Relaxed structures from a DFT study of the reaction N-H* + Si2H6 → N-SiH2(SiH3)* + H2 (first ligand exchange) on β-Si3N4(0001) with 6.0 NH2 and 6.0 NH per nm²

They can include metastable forms, forms that only their symmetry keeps from distorting, and reference structures, such as a clean host or a free molecule. Many lattices were held, and may come from another functional. Learned potentials proposed many of the starting structures, and made any amorphous part.

A slab (51 H, 69 N and 47 Si atoms), relaxed in r2SCAN+rVV10 with the first 60 atoms held:
167
Lattice="13.1581 0 0 -6.5791 11.3953 0 0 0 25" pbc="T T F"
H 10.907 0.976 6
H 6.859 1.361 6
H 1.971 1.461 6
H 4.328 4.775 6
H 0.28 5.159 6
H 8.55 5.26 6
H -2.251 8.573 6
H 6.859 8.958 6
H 1.971 9.058 6
H 4.546 1.866 6.36
H -0.657 2.727 6.36
H 9.268 3.005 6.359
H -2.033 5.664 6.36
H 5.922 6.525 6.36
H 2.69 6.803 6.359
H 4.546 9.463 6.36
H -0.657 10.323 6.36
H -3.89 10.602 6.359
N 8.772 0 7.197
Si 10.487 0.212 7.197
Si 7.731 1.378 7.197
Si 1.52 2.207 7.197
N -0.203 2.392 7.197
N 4.609 2.426 7.197
N 8.752 2.779 7.197
N 2.193 3.798 7.197
Si 3.908 4.011 7.197
Si 1.152 5.177 7.197
Si 8.099 6.006 7.197
N -1.97 6.225 7.197
N 6.376 6.19 7.197
N 2.173 6.577 7.197
N -4.386 7.597 7.197
Si -2.672 7.809 7.197
Si 7.731 8.975 7.197
Si 1.52 9.804 7.197
N -0.203 9.989 7.197
N 4.609 10.023 7.197
N -4.406 10.375 7.197
N 4.386 0 8.649
N 10.985 1.02 8.649
N 1.97 1.372 8.649
N 6.782 1.406 8.649
Si 5.059 1.591 8.649
Si -1.152 2.42 8.649
Si 9.251 3.586 8.649
N -2.193 3.798 8.649
N 4.406 4.818 8.649
N 0.203 5.205 8.649
N 8.549 5.171 8.649
Si -1.52 5.39 8.649
Si 5.427 6.218 8.649
Si 2.672 7.384 8.649
N 4.386 7.597 8.649
N -2.173 8.617 8.649
N 1.97 8.969 8.649
N 6.782 9.003 8.649
Si 5.059 9.188 8.649
Si -1.152 10.017 8.649
Si -3.908 11.183 8.649
Si 10.491 0.202 10.102
Si 7.738 1.389 10.102
Si 1.505 2.208 10.102
N -0.22 2.39 10.095
N 4.618 2.414 10.094
N 8.76 2.791 10.093
N 2.193 3.799 10.13
Si 3.914 3.998 10.101
Si 1.159 5.19 10.102
Si 8.086 6.006 10.102
N -1.962 6.211 10.094
N 6.36 6.191 10.094
N 2.182 6.592 10.096
N -4.385 7.596 10.129
Si -2.664 7.796 10.102
Si 7.741 8.986 10.1
Si 1.505 9.803 10.105
N -0.219 9.987 10.094
N 4.617 10.01 10.094
N -4.4 10.389 10.093
N 2.193 11.394 10.131
Si 5.08 9.183 11.548
N 4.385 0.001 11.641
N 10.989 1 11.557
N 1.95 1.376 11.555
N 6.797 1.418 11.554
Si 5.078 1.586 11.555
Si -1.163 2.406 11.558
Si 9.247 3.6 11.554
N -2.192 3.797 11.645
N 4.41 4.802 11.554
N 0.216 5.22 11.556
N 8.532 5.174 11.554
Si -1.504 5.384 11.556
Si 5.417 6.206 11.554
Si 2.666 7.403 11.559
N -2.172 8.599 11.556
N 1.948 8.974 11.564
N 6.798 9.012 11.553
Si -1.167 10.005 11.552
Si -3.912 11.2 11.554
N 4.387 7.598 11.652
N -0.157 2.417 12.939
N 4.566 2.453 12.935
N 8.754 2.721 12.932
N -2.016 6.25 12.937
N 6.424 6.22 12.935
N 2.186 6.516 12.943
N -0.166 10.014 12.931
N 4.575 10.058 12.929
N -4.402 10.321 12.936
Si 10.473 0.23 13.022
Si 7.721 1.362 13.021
Si 1.538 2.207 13.019
Si 3.899 4.021 13.015
Si 1.145 5.157 13.018
Si 8.119 6.005 13.019
Si -2.678 7.823 13.02
Si 7.728 8.959 13.015
Si 1.522 9.812 13.033
N 2.195 3.796 13.179
N -4.386 7.595 13.183
N 2.193 11.393 13.187
H 4.156 1.819 13.622
H 9.506 2.685 13.621
H -0.494 3.099 13.621
H -2.428 5.617 13.624
H 2.969 6.418 13.594
H 6.078 6.89 13.622
H -3.644 10.274 13.618
H -0.519 10.664 13.635
H 4.295 9.41 13.657
N 10.914 1.117 14.433
N 6.723 1.302 14.421
N 2.105 1.377 14.423
N 4.339 4.933 14.419
N 0.141 5.082 14.421
N 8.675 5.168 14.422
H 1.867 7.967 14.441
N -2.237 8.722 14.428
N 6.727 8.908 14.43
N 1.892 8.98 14.501
H 1.804 0.423 14.561
H 11.886 1.343 14.586
H 6.065 2.049 14.584
H 8.363 4.216 14.556
H 5.322 5.127 14.553
H -0.517 5.838 14.558
H -1.253 8.911 14.572
H 6.144 9.718 14.597
H 2.677 9.288 15.058
H 10.435 0.863 15.285
H 7.178 0.997 15.271
H 2.057 1.911 15.281
H 3.907 4.613 15.277
H 0.643 4.883 15.277
H 8.634 5.698 15.282
H -2.671 8.397 15.282
H 7.233 8.657 15.27
H -0.292 10.465 16.334
H -0.257 7.092 16.685
H 2.15 7.183 16.838
H 2.02 10.679 17.028
Si 0.716 10.031 17.329
Si 0.883 7.702 17.415
H 0.282 10.538 18.661
H 0.814 7.232 18.824

A slab (51 H, 69 N and 47 Si atoms), relaxed in r2SCAN+rVV10 with the first 60 atoms held:
167
Lattice="13.1581 0 0 -6.5791 11.3953 0 0 0 25" pbc="T T F"
H 10.907 0.976 6
H 6.859 1.361 6
H 1.971 1.461 6
H 4.328 4.775 6
H 0.28 5.159 6
H 8.55 5.26 6
H -2.251 8.573 6
H 6.859 8.958 6
H 1.971 9.058 6
H 4.546 1.866 6.36
H -0.657 2.727 6.36
H 9.268 3.005 6.359
H -2.033 5.664 6.36
H 5.922 6.525 6.36
H 2.69 6.803 6.359
H 4.546 9.463 6.36
H -0.657 10.323 6.36
H -3.89 10.602 6.359
N 8.772 0 7.197
Si 10.487 0.212 7.197
Si 7.731 1.378 7.197
Si 1.52 2.207 7.197
N -0.203 2.392 7.197
N 4.609 2.426 7.197
N 8.752 2.779 7.197
N 2.193 3.798 7.197
Si 3.908 4.011 7.197
Si 1.152 5.177 7.197
Si 8.099 6.006 7.197
N -1.97 6.225 7.197
N 6.376 6.19 7.197
N 2.173 6.577 7.197
N -4.386 7.597 7.197
Si -2.672 7.809 7.197
Si 7.731 8.975 7.197
Si 1.52 9.804 7.197
N -0.203 9.989 7.197
N 4.609 10.023 7.197
N -4.406 10.375 7.197
N 4.386 0 8.649
N 10.985 1.02 8.649
N 1.97 1.372 8.649
N 6.782 1.406 8.649
Si 5.059 1.591 8.649
Si -1.152 2.42 8.649
Si 9.251 3.586 8.649
N -2.193 3.798 8.649
N 4.406 4.818 8.649
N 0.203 5.205 8.649
N 8.549 5.171 8.649
Si -1.52 5.39 8.649
Si 5.427 6.218 8.649
Si 2.672 7.384 8.649
N 4.386 7.597 8.649
N -2.173 8.617 8.649
N 1.97 8.969 8.649
N 6.782 9.003 8.649
Si 5.059 9.188 8.649
Si -1.152 10.017 8.649
Si -3.908 11.183 8.649
Si 10.493 0.2 10.103
Si 7.738 1.39 10.103
Si 1.505 2.208 10.102
N -0.219 2.391 10.094
N 4.618 2.414 10.094
N 8.76 2.792 10.094
N 2.193 3.799 10.132
Si 3.914 3.998 10.102
Si 1.158 5.188 10.102
Si 8.087 6.007 10.102
N -1.962 6.212 10.094
N 6.361 6.189 10.094
N 2.182 6.589 10.093
N -4.386 7.598 10.13
Si -2.665 7.798 10.102
Si 7.738 8.988 10.102
Si 1.504 9.803 10.101
N -0.22 9.99 10.094
N 4.617 10.009 10.095
N -4.4 10.39 10.094
N 2.192 11.394 10.133
Si 2.673 7.398 11.55
N 4.383 0.003 11.642
N 10.991 1 11.557
N 1.95 1.377 11.556
N 6.796 1.422 11.557
Si 5.076 1.588 11.556
Si -1.163 2.407 11.557
Si 9.247 3.602 11.556
N -2.192 3.798 11.646
N 4.413 4.8 11.556
N 0.216 5.223 11.556
N 8.533 5.175 11.556
Si -1.505 5.386 11.556
Si 5.421 6.204 11.556
N 4.39 7.596 11.647
N -2.167 8.601 11.555
N 1.947 8.967 11.556
N 6.795 9.018 11.557
Si 5.077 9.184 11.555
Si -1.168 10.009 11.553
Si -3.914 11.2 11.556
N -0.156 2.423 12.936
N 4.568 2.45 12.941
N 8.754 2.727 12.937
N 6.425 6.218 12.939
N -2.018 6.252 12.937
N 2.199 6.509 12.938
N -0.162 10.033 12.931
N 4.556 10.048 12.936
N -4.404 10.323 12.938
Si 10.476 0.23 13.023
Si 7.721 1.368 13.023
Si 1.538 2.207 13.02
Si 3.902 4.02 13.018
Si 1.146 5.155 13.017
Si 8.12 6.008 13.02
Si -2.68 7.827 13.02
Si 7.725 8.961 13.02
Si 1.528 9.819 13.008
N 8.771 0.002 13.183
N 2.197 3.796 13.179
N -4.385 7.598 13.182
H 4.146 1.817 13.622
H 9.511 2.68 13.622
H -0.498 3.096 13.623
H -2.438 5.62 13.619
H 2.997 6.386 13.568
H 6.088 6.902 13.618
H 4.172 9.412 13.632
H -3.644 10.273 13.619
H -0.503 10.711 13.615
H 1.87 7.912 14.206
N 10.915 1.132 14.426
N 6.729 1.289 14.432
N 2.104 1.376 14.423
N 4.33 4.94 14.417
N 0.144 5.104 14.421
N 8.686 5.177 14.427
N -2.241 8.731 14.423
N 2.004 8.911 14.399
N 6.719 8.891 14.425
H -0.524 5.857 14.528
H 1.798 0.421 14.557
H 11.894 1.343 14.559
H 6.058 2.028 14.586
H 8.375 4.225 14.566
H 5.308 5.155 14.56
H -1.261 8.94 14.563
H 6.069 9.653 14.571
H 10.482 0.806 15.28
H 7.218 1.042 15.283
H 2.045 1.908 15.282
H 3.884 4.645 15.276
H 0.647 4.943 15.285
H 8.636 5.714 15.283
H -2.671 8.41 15.281
H 7.21 8.661 15.28
Si 1.963 9.342 16.053
H 2.726 10.599 16.295
H 0.593 9.606 16.6
H -1.73 6.148 16.741
H 4.369 7.439 16.932
H 2.245 6.312 16.966
H -1.386 6.646 17.176
Si 2.931 7.598 17.278
H 2.821 7.826 18.743

A slab (51 H, 69 N and 47 Si atoms), relaxed in r2SCAN+rVV10 with the first 60 atoms held:
167
Lattice="13.1581 0 0 -6.5791 11.3953 0 0 0 25" pbc="T T F"
H 10.907 0.976 6
H 6.859 1.361 6
H 1.971 1.461 6
H 4.328 4.775 6
H 0.28 5.159 6
H 8.55 5.26 6
H -2.251 8.573 6
H 6.859 8.958 6
H 1.971 9.058 6
H 4.546 1.866 6.36
H -0.657 2.727 6.36
H 9.269 3.005 6.359
H -2.033 5.664 6.36
H 5.922 6.525 6.36
H 2.689 6.803 6.359
H 4.546 9.463 6.36
H -0.657 10.323 6.36
H -3.89 10.602 6.359
N 8.772 0 7.197
Si 10.487 0.212 7.197
Si 7.731 1.379 7.197
Si 1.52 2.207 7.197
N -0.203 2.392 7.197
N 4.609 2.426 7.197
N 8.752 2.779 7.197
N 2.193 3.798 7.197
Si 3.908 4.011 7.197
Si 1.152 5.177 7.197
Si 8.099 6.006 7.197
N -1.97 6.225 7.197
N 6.376 6.191 7.197
N 2.173 6.577 7.197
N -4.386 7.597 7.197
Si -2.672 7.809 7.197
Si 7.731 8.975 7.197
Si 1.52 9.804 7.197
N -0.203 9.989 7.197
N 4.609 10.023 7.197
N -4.406 10.375 7.197
N 4.386 0 8.649
N 10.985 1.02 8.649
N 1.97 1.372 8.649
N 6.783 1.406 8.649
Si 5.059 1.591 8.649
Si -1.152 2.42 8.649
Si 9.251 3.586 8.649
N -2.193 3.799 8.649
N 4.406 4.818 8.649
N 0.203 5.205 8.649
N 8.549 5.171 8.649
Si -1.52 5.389 8.649
Si 5.427 6.218 8.649
Si 2.672 7.384 8.649
N 4.386 7.597 8.649
N -2.173 8.617 8.649
N 1.97 8.969 8.649
N 6.782 9.003 8.649
Si 5.059 9.188 8.649
Si -1.152 10.017 8.649
Si -3.908 11.183 8.649
Si 10.494 0.199 10.102
Si 7.74 1.39 10.101
Si 1.504 2.209 10.1
N -0.22 2.391 10.094
N 4.618 2.415 10.091
N 8.76 2.793 10.094
N 2.193 3.799 10.131
Si 3.914 3.999 10.101
Si 1.159 5.19 10.102
Si 8.084 6.006 10.102
N -1.962 6.211 10.094
N 6.359 6.19 10.097
N 2.182 6.592 10.097
N -4.386 7.597 10.131
Si -2.665 7.796 10.101
Si 7.738 8.987 10.101
Si 1.506 9.804 10.102
N -0.217 9.987 10.091
N 4.618 10.008 10.097
N -4.4 10.389 10.091
N 2.194 11.394 10.131
Si 5.078 1.583 11.547
Si -1.166 10.005 11.548
Si -3.908 11.202 11.547
N 4.387 0 11.628
N 10.991 0.999 11.558
N 1.947 1.375 11.553
N 6.797 1.423 11.554
Si -1.165 2.407 11.556
Si 9.245 3.603 11.556
N -2.193 3.798 11.645
N 4.413 4.797 11.559
N 0.217 5.219 11.557
N 8.528 5.176 11.558
Si -1.504 5.385 11.556
Si 5.416 6.205 11.56
Si 2.667 7.401 11.56
N -2.165 8.597 11.554
N 1.949 8.973 11.56
N 6.797 9.02 11.56
Si 5.076 9.184 11.559
N 4.386 7.596 11.653
N -0.161 2.42 12.938
N 4.551 2.434 12.926
N 8.756 2.726 12.937
N -2.017 6.248 12.937
N 6.422 6.222 12.944
N 2.177 6.521 12.941
N -0.168 10.031 12.93
N 4.558 10.047 12.941
N -4.383 10.323 12.927
Si 10.473 0.226 13.022
Si 7.722 1.368 13.019
Si 1.533 2.205 13.017
Si 3.894 4.006 13.012
Si 1.145 5.159 13.02
Si 8.119 6.01 13.022
Si -2.678 7.822 13.018
Si 7.739 8.97 13.014
Si 1.523 9.814 13.017
N 8.768 0.002 13.182
N 2.19 3.794 13.179
N -4.383 7.599 13.18
H 4.133 1.8 13.608
H 9.515 2.677 13.619
H -0.496 3.104 13.618
H -2.442 5.616 13.617
H 2.923 6.489 13.636
H 6.076 6.889 13.633
H 4.155 9.415 13.634
H -3.622 10.274 13.607
H -0.506 10.712 13.611
N 10.914 1.127 14.428
N 6.719 1.307 14.425
N 2.096 1.371 14.421
N 4.361 4.858 14.44
N 0.142 5.089 14.425
N 8.684 5.179 14.426
N -2.237 8.723 14.425
N 2.036 8.982 14.442
N 6.767 8.961 14.445
H 1.795 0.414 14.544
H 6.044 2.051 14.545
H 5.354 5.025 14.55
H 6.121 9.737 14.538
H 11.894 1.345 14.553
H 8.379 4.225 14.561
H -0.535 5.83 14.551
H 1.698 8.034 14.559
H -1.257 8.938 14.552
H 4.415 7.539 14.852
H 10.494 0.796 15.287
H 7.214 1.115 15.286
H 2.018 1.898 15.281
H 3.964 4.469 15.286
H 0.638 4.889 15.284
H 8.624 5.714 15.283
H -2.657 8.39 15.283
H 7.32 8.849 15.287
H 1.909 9.52 15.291
Si 4.45 7.699 16.307
H 4.556 9.137 16.677
H 6.25 5.108 16.894
H 7.556 7.118 16.914
H 3.191 7.17 16.904
Si 6.235 6.543 17.289
H 6.14 6.6 18.772

A slab (51 H, 69 N and 47 Si atoms), relaxed in r2SCAN+rVV10 with the first 60 atoms held:
167
Lattice="13.1581 0 0 -6.5791 11.3953 0 0 0 25" pbc="T T F"
H 10.907 0.976 6
H 6.859 1.361 6
H 1.971 1.461 6
H 4.328 4.775 6
H 0.28 5.159 6
H 8.55 5.26 6
H -2.251 8.573 6
H 6.859 8.958 6
H 1.971 9.058 6
H 4.546 1.866 6.36
H -0.657 2.727 6.36
H 9.269 3.005 6.359
H -2.033 5.664 6.36
H 5.922 6.525 6.36
H 2.689 6.803 6.359
H 4.546 9.463 6.36
H -0.657 10.323 6.36
H -3.89 10.602 6.359
N 8.772 0 7.197
Si 10.487 0.212 7.197
Si 7.731 1.379 7.197
Si 1.52 2.207 7.197
N -0.203 2.392 7.197
N 4.609 2.426 7.197
N 8.752 2.779 7.197
N 2.193 3.798 7.197
Si 3.908 4.011 7.197
Si 1.152 5.177 7.197
Si 8.099 6.006 7.197
N -1.97 6.225 7.197
N 6.376 6.191 7.197
N 2.173 6.577 7.197
N -4.386 7.597 7.197
Si -2.672 7.809 7.197
Si 7.731 8.975 7.197
Si 1.52 9.804 7.197
N -0.203 9.989 7.197
N 4.609 10.023 7.197
N -4.406 10.375 7.197
N 4.386 0 8.649
N 10.985 1.02 8.649
N 1.97 1.372 8.649
N 6.783 1.406 8.649
Si 5.059 1.591 8.649
Si -1.152 2.42 8.649
Si 9.251 3.586 8.649
N -2.193 3.799 8.649
N 4.406 4.818 8.649
N 0.203 5.205 8.649
N 8.549 5.171 8.649
Si -1.52 5.389 8.649
Si 5.427 6.218 8.649
Si 2.672 7.384 8.649
N 4.386 7.597 8.649
N -2.173 8.617 8.649
N 1.97 8.969 8.649
N 6.782 9.003 8.649
Si 5.059 9.188 8.649
Si -1.152 10.017 8.649
Si -3.908 11.183 8.649
N 8.772 0 10.132
Si 10.494 0.2 10.101
Si 7.738 1.39 10.101
Si 1.506 2.208 10.101
N -0.219 2.391 10.094
N 4.618 2.413 10.095
N 8.758 2.792 10.094
N 2.193 3.798 10.132
Si 3.914 3.998 10.102
Si 1.159 5.189 10.101
Si 8.085 6.006 10.102
N -1.961 6.212 10.094
N 6.36 6.189 10.094
N 2.182 6.59 10.093
N -4.386 7.597 10.132
Si -2.664 7.797 10.102
Si 7.739 8.987 10.102
Si 1.506 9.804 10.101
N -0.219 9.989 10.095
N 4.618 10.01 10.094
N -4.398 10.389 10.094
N 4.387 -0.001 11.649
N 10.991 1.002 11.555
N 1.951 1.375 11.554
N 6.794 1.418 11.556
Si 5.074 1.586 11.556
Si -1.164 2.409 11.554
Si 9.246 3.602 11.554
N -2.193 3.799 11.644
N 4.413 4.799 11.557
N 0.215 5.218 11.555
N 8.53 5.174 11.556
Si -1.504 5.386 11.555
Si 5.416 6.206 11.556
Si 2.669 7.399 11.554
N 4.387 7.597 11.646
N -2.167 8.6 11.556
N 1.953 8.972 11.553
N 6.796 9.017 11.555
Si 5.076 9.184 11.555
Si -1.161 10.005 11.558
Si -3.912 11.198 11.556
N -0.16 2.422 12.936
N 4.56 2.448 12.939
N 8.759 2.722 12.935
N 6.421 6.219 12.938
N -2.018 6.25 12.937
N 2.178 6.52 12.934
N -0.153 10.015 12.94
N 4.565 10.049 12.937
N -4.404 10.321 12.938
Si 10.479 0.226 13.018
Si 7.728 1.361 13.013
Si 1.533 2.209 13.015
Si 3.897 4.023 13.019
Si 1.145 5.16 13.017
Si 8.115 6.007 13.018
Si -2.684 7.823 13.016
Si 7.723 8.96 13.019
Si 1.543 9.804 13.017
N 8.774 -0.001 13.182
N 2.192 3.797 13.181
N -4.387 7.596 13.182
H 4.13 1.815 13.616
H 9.521 2.67 13.613
H -0.497 3.105 13.617
H -2.44 5.616 13.618
H 2.938 6.47 13.614
H 6.084 6.902 13.618
H 4.137 9.415 13.615
H -3.647 10.276 13.621
H -0.491 10.689 13.627
N 10.913 1.131 14.426
N 6.73 1.31 14.431
N 2.092 1.373 14.418
N 4.338 4.926 14.425
N 0.142 5.092 14.422
N 8.678 5.173 14.423
N -2.239 8.728 14.421
N 6.721 8.889 14.425
N 2.127 8.966 14.41
H 6.057 2.064 14.517
H 8.375 4.216 14.547
H 1.816 8.013 14.543
H -1.254 8.921 14.546
H 1.775 0.422 14.554
H 11.893 1.343 14.56
H 5.318 5.138 14.554
H -0.529 5.837 14.551
H 6.046 9.631 14.553
H 10.484 0.803 15.282
H 7.276 1.221 15.28
H 2.041 1.91 15.274
H 3.908 4.607 15.283
H 0.637 4.884 15.28
H 8.604 5.701 15.283
H -2.661 8.399 15.28
H 7.216 8.684 15.283
H 2.067 9.497 15.269
H -0.037 9.775 16.175
H 4.403 1.63 16.44
H -3.352 10.92 16.694
Si 4.292 0.395 17.252
H 7.464 0.204 17.434
Si -0.255 10.646 17.354
H 3.897 0.784 18.632
H -0.212 9.792 18.569

A slab (51 H, 69 N and 47 Si atoms), relaxed in r2SCAN+rVV10 with the first 60 atoms held:
167
Lattice="13.1581 0 0 -6.5791 11.3953 0 0 0 25" pbc="T T F"
H 10.907 0.976 6
H 6.859 1.361 6
H 1.971 1.461 6
H 4.328 4.775 6
H 0.28 5.159 6
H 8.55 5.26 6
H -2.251 8.573 6
H 6.859 8.958 6
H 1.971 9.058 6
H 4.546 1.866 6.36
H -0.657 2.727 6.36
H 9.269 3.005 6.359
H -2.033 5.664 6.36
H 5.922 6.525 6.36
H 2.689 6.803 6.359
H 4.546 9.463 6.36
H -0.657 10.323 6.36
H -3.89 10.602 6.359
N 8.772 0 7.197
Si 10.487 0.212 7.197
Si 7.731 1.379 7.197
Si 1.52 2.207 7.197
N -0.203 2.392 7.197
N 4.609 2.426 7.197
N 8.752 2.779 7.197
N 2.193 3.798 7.197
Si 3.908 4.011 7.197
Si 1.152 5.177 7.197
Si 8.099 6.006 7.197
N -1.97 6.225 7.197
N 6.376 6.191 7.197
N 2.173 6.577 7.197
N -4.386 7.597 7.197
Si -2.672 7.809 7.197
Si 7.731 8.975 7.197
Si 1.52 9.804 7.197
N -0.203 9.989 7.197
N 4.609 10.023 7.197
N -4.406 10.375 7.197
N 4.386 0 8.649
N 10.985 1.02 8.649
N 1.97 1.372 8.649
N 6.783 1.406 8.649
Si 5.059 1.591 8.649
Si -1.152 2.42 8.649
Si 9.251 3.586 8.649
N -2.193 3.799 8.649
N 4.406 4.818 8.649
N 0.203 5.205 8.649
N 8.549 5.171 8.649
Si -1.52 5.389 8.649
Si 5.427 6.218 8.649
Si 2.672 7.384 8.649
N 4.386 7.597 8.649
N -2.173 8.617 8.649
N 1.97 8.969 8.649
N 6.782 9.003 8.649
Si 5.059 9.188 8.649
Si -1.152 10.017 8.649
Si -3.908 11.183 8.649
N 8.772 0 10.132
Si 10.494 0.2 10.102
Si 7.738 1.39 10.102
Si 1.505 2.208 10.102
N -0.219 2.391 10.094
N 4.618 2.414 10.094
N 8.76 2.792 10.094
N 2.193 3.798 10.132
Si 3.914 3.999 10.101
Si 1.159 5.189 10.102
Si 8.086 6.007 10.101
N -1.961 6.211 10.094
N 6.361 6.19 10.094
N 2.182 6.59 10.094
N -4.386 7.597 10.132
Si -2.664 7.797 10.101
Si 7.738 8.988 10.101
Si 1.506 9.805 10.101
N -0.219 9.989 10.093
N 4.618 10.009 10.095
N -4.4 10.39 10.094
N 4.384 0.002 11.643
N 10.992 1 11.557
N 1.95 1.377 11.556
N 6.794 1.421 11.555
Si 5.075 1.588 11.555
Si -1.163 2.407 11.557
Si 9.247 3.601 11.555
N -2.192 3.797 11.645
N 4.412 4.801 11.554
N 0.217 5.219 11.556
N 8.533 5.174 11.554
Si -1.504 5.384 11.555
Si 5.418 6.206 11.556
Si 2.67 7.399 11.555
N 4.388 7.596 11.648
N -2.166 8.6 11.555
N 1.953 8.972 11.555
N 6.795 9.018 11.556
Si 5.075 9.183 11.557
Si -1.166 10.008 11.552
Si -3.913 11.2 11.555
N -0.158 2.423 12.939
N 4.561 2.452 12.937
N 8.754 2.725 12.937
N -2.016 6.249 12.936
N 6.425 6.218 12.936
N 2.179 6.523 12.938
N -0.161 10.027 12.933
N 4.558 10.046 12.94
N -4.402 10.321 12.937
Si 10.475 0.226 13.02
Si 7.723 1.365 13.018
Si 1.537 2.211 13.019
Si 3.898 4.025 13.016
Si 1.146 5.163 13.019
Si 8.119 6.006 13.017
Si -2.678 7.822 13.017
Si 7.728 8.958 13.015
Si 1.532 9.81 13.01
N 8.77 0 13.18
N 2.194 3.8 13.182
N -4.382 7.595 13.18
H 4.137 1.819 13.617
H 9.513 2.676 13.619
H -0.496 3.104 13.62
H -2.441 5.616 13.616
H 2.941 6.469 13.616
H 6.087 6.898 13.619
H 4.15 9.415 13.631
H -3.641 10.272 13.617
H -0.495 10.714 13.61
N 10.912 1.132 14.425
N 6.723 1.292 14.425
N 2.101 1.376 14.423
N 4.341 4.932 14.42
N 0.144 5.097 14.425
N 8.686 5.174 14.421
N -2.236 8.725 14.422
N 6.725 8.887 14.421
N 2.058 8.965 14.431
H 1.791 0.422 14.549
H -0.533 5.84 14.544
H 1.734 8.007 14.499
H -1.256 8.942 14.543
H 6.064 9.643 14.545
H 11.894 1.338 14.556
H 6.05 2.036 14.556
H 8.374 4.222 14.559
H 5.323 5.133 14.554
H 10.49 0.793 15.279
H 7.223 1.089 15.282
H 2.03 1.906 15.282
H 3.908 4.612 15.277
H 0.644 4.913 15.286
H 8.636 5.712 15.276
H -2.654 8.395 15.282
H 7.23 8.699 15.278
H 1.822 9.478 15.274
H 4.642 9.798 16.196
H 2.268 6.742 16.49
H 4.55 6.345 17.184
Si 3.327 7.143 17.449
Si 3.821 9.425 17.369
H 2.571 10.233 17.35
H 4.569 9.789 18.602
H 2.856 6.816 18.821

A slab (51 H, 69 N and 47 Si atoms), relaxed in r2SCAN+rVV10 with the first 60 atoms held:
167
Lattice="13.1581 0 0 -6.5791 11.3953 0 0 0 25" pbc="T T F"
H 10.907 0.976 6
H 6.859 1.361 6
H 1.971 1.461 6
H 4.328 4.775 6
H 0.28 5.159 6
H 8.55 5.26 6
H -2.251 8.573 6
H 6.859 8.958 6
H 1.971 9.058 6
H 4.546 1.866 6.36
H -0.657 2.727 6.36
H 9.268 3.005 6.359
H -2.033 5.664 6.36
H 5.922 6.525 6.36
H 2.69 6.803 6.359
H 4.546 9.463 6.36
H -0.657 10.323 6.36
H -3.89 10.602 6.359
N 8.772 0 7.197
Si 10.487 0.212 7.197
Si 7.731 1.378 7.197
Si 1.52 2.207 7.197
N -0.203 2.392 7.197
N 4.609 2.426 7.197
N 8.752 2.779 7.197
N 2.193 3.798 7.197
Si 3.908 4.011 7.197
Si 1.152 5.177 7.197
Si 8.099 6.006 7.197
N -1.97 6.225 7.197
N 6.376 6.19 7.197
N 2.173 6.577 7.197
N -4.386 7.597 7.197
Si -2.672 7.809 7.197
Si 7.731 8.975 7.197
Si 1.52 9.804 7.197
N -0.203 9.989 7.197
N 4.609 10.023 7.197
N -4.406 10.375 7.197
N 4.386 0 8.649
N 10.985 1.02 8.649
N 1.97 1.372 8.649
N 6.782 1.406 8.649
Si 5.059 1.591 8.649
Si -1.152 2.42 8.649
Si 9.251 3.586 8.649
N -2.193 3.798 8.649
N 4.406 4.818 8.649
N 0.203 5.205 8.649
N 8.549 5.171 8.649
Si -1.52 5.39 8.649
Si 5.427 6.218 8.649
Si 2.672 7.384 8.649
N 4.386 7.597 8.649
N -2.173 8.617 8.649
N 1.97 8.969 8.649
N 6.782 9.003 8.649
Si 5.059 9.188 8.649
Si -1.152 10.017 8.649
Si -3.908 11.183 8.649
N 8.773 -0.001 10.131
Si 10.494 0.199 10.102
Si 7.739 1.39 10.101
Si 1.504 2.209 10.102
N -0.22 2.391 10.095
N 4.618 2.415 10.092
N 8.76 2.792 10.094
N 2.193 3.799 10.132
Si 3.914 3.999 10.103
Si 1.159 5.189 10.103
Si 8.084 6.006 10.103
N -1.962 6.21 10.095
N 6.359 6.19 10.097
N 2.182 6.591 10.096
N -4.387 7.597 10.132
Si -2.665 7.796 10.101
Si 7.738 8.987 10.101
Si 1.506 9.804 10.102
N -0.217 9.987 10.091
N 4.619 10.009 10.097
N -4.401 10.389 10.091
Si 5.077 1.584 11.548
Si -1.168 10.007 11.547
Si -3.909 11.203 11.547
N 4.386 0.001 11.628
N 10.992 0.998 11.558
N 1.948 1.376 11.555
N 6.796 1.423 11.554
Si -1.164 2.406 11.556
Si 9.246 3.602 11.556
N 10.965 3.797 11.645
N 4.413 4.798 11.561
N 0.217 5.219 11.558
N 8.529 5.174 11.558
Si -1.503 5.383 11.556
Si 5.416 6.206 11.56
Si 2.667 7.4 11.559
N -2.164 8.597 11.554
N 1.949 8.972 11.56
N 6.797 9.021 11.56
Si 5.077 9.185 11.56
N 4.387 7.597 11.652
N -0.16 2.423 12.937
N 4.554 2.436 12.929
N 8.756 2.724 12.938
N -2.016 6.247 12.938
N 6.423 6.225 12.941
N 2.179 6.521 12.941
N -0.169 10.035 12.928
N 4.559 10.046 12.945
N -4.383 10.322 12.927
Si 10.473 0.226 13.022
Si 7.723 1.366 13.018
Si 1.533 2.206 13.02
Si 3.898 4.009 13.018
Si 1.147 5.159 13.021
Si 8.118 6.009 13.021
Si -2.675 7.821 13.018
Si 7.743 8.966 13.011
Si 1.521 9.813 13.014
N 8.769 0 13.181
N 2.193 3.794 13.184
N -4.38 7.596 13.179
H 4.137 1.802 13.612
H 9.519 2.669 13.615
H -0.496 3.107 13.618
H -2.441 5.615 13.619
H 2.928 6.484 13.632
H 6.08 6.894 13.631
H 4.145 9.412 13.629
H -3.624 10.276 13.608
H -0.507 10.718 13.607
N 10.911 1.136 14.422
N 6.722 1.296 14.425
N 2.086 1.366 14.426
N 4.365 4.871 14.44
N 0.146 5.093 14.427
N 8.675 5.175 14.428
N -2.234 8.724 14.423
N 6.771 8.946 14.439
N 2.017 8.975 14.442
H 1.779 0.408 14.54
H 8.381 4.215 14.544
H 5.355 5.057 14.55
H -0.532 5.834 14.55
H 1.68 8.023 14.532
H -1.254 8.941 14.547
H 6.128 9.722 14.543
H 11.891 1.35 14.552
H 6.048 2.04 14.554
H 4.415 7.657 14.817
H 10.485 0.815 15.282
H 7.221 1.094 15.281
H 1.992 1.888 15.288
H 3.968 4.494 15.292
H 0.643 4.899 15.287
H 8.588 5.699 15.289
H -2.652 8.391 15.282
H 7.311 8.81 15.285
H 1.846 9.503 15.289
Si 4.333 7.613 16.278
H 3.068 6.957 16.711
H 5.466 6.816 16.825
H 5.648 10.488 16.862
H 3.251 10.579 16.885
Si 4.424 9.738 17.256
H 4.425 9.625 18.74
